DFT results

Mn₂SiO₄ (#139) by r2SCAN -> net magnetic moment μ 0.0 Bohr magnetons per atom
Mg₂FeRuO₆ (#146) by r²SCAN+U -> net magnetic moment μ 0.2 Bohr magnetons per atom
Ti2MoN4 (C2/m) by r2SCAN -> net magnetic moment μ 0.0 Bohr magnetons per atom
TiNF (P3m1) by rev-vdW-DF2 -> net magnetic moment μ 0.0 Bohr magnetons per atom